Calculated properties

Al1 Ir4 Sc3 (space group Im-3m); DFT (PBEsol); formation energy -1.0 eV per atom
Eu1 Ga3 La2 (space group P4/mmm); DFT (r2SCAN); formation energy -0.6 eV per atom
C1 Ca1 N1 Pt1 (space group P4/nmm); DFT (r2SCAN); formation energy -0.5 eV per atom
Ni1 Sc3 Zn2 (space group P4/mmm); DFT (PBEsol); formation energy -0.4 eV per atom
Ba1 O9 Sr2 Tl4 (space group R32); DFT (LDA) (remark: doubtful: it includes the strain energy of another functional's geometry); formation energy -1.7 eV per atom
Hf3 Pb1 (space group Cmcm); hybrid DFT (HSE06); formation energy 0.0 eV per atom
Hf1 S1 Te1 (space group P-6m2); rVV10; formation energy -1.0 eV per atom
MgLa2O4 (space group Cmce); DFT (PBEsol); formation energy -3.2 eV per atom